{"formula": "YLu3S8", "sg": "P1, triclinic", "xc": "PBEsol", "static k value": 12}
{"formula": "alpha-quartz GeO2", "sg": "P3121", "case": "+0.8% uniaxial strain along [1-100]", "xc": "HSE06+BSE", "real part of the complex refractive index at 589 nm with excitonic effects": 1.842, "experiment": "unstrained GeO2 (crystalline, 4-coordinated Ge, P3121): refractive index 1.708 (at 589 nm, mean over crystal directions if anisotropic)"}
{"formula": "AgCuAl6", "sg": "Fm-3m", "xc": "EAM (force field)", "G_H [GPa]": 35.90, "Young's modulus (Voigt–Reuss–Hill average) [GPa]": 96.74, "second-order elastic constant C11 [GPa]": 140.9, "second-order elastic constant C12 [GPa]": 87.84, "second-order elastic constant C44 [GPa]": 43.94, "Poisson's ratio (Voigt–Reuss–Hill average)": 0.347}
{"formula": "Al3B2As5", "sg": "R3m, rhombohedral", "xc": "LDA", "formation energy from the elements [eV per atom]": -0.1}
{"formula": "Ba2Cd3AuGe4", "sg": "C222, orthorhombic", "xc": "WC", "electronic density of states near the Fermi level (within about 0.2 eV) [states/eV per atom]": 0.228}
{"formula": "NbRh3Ge2", "sg": "P4/mmm, tetragonal", "xc": "r2SCAN", "crystallographic density D_x [g/cm3]": 10.43, "avg. NN distance r_NN [Å]": 2.605, "a [Å]": 2.941, "c-axis lattice parameter [Å]": 10.07, "average distance from the Ge site to its 8 nearest neighbors [Å]": 2.580}
{"formula": "MgTiZn", "sg": "P4/nmm, tetragonal", "xc": "PBEsol", "cell volume per atom [A^3/atom]": 17}
{"formula": "Al5NP3Sb", "sg": "Cm, monoclinic", "xc": "AM05", "electronic density of states near the Fermi level (within about 0.4 eV) [states/eV per atom]": 0.081}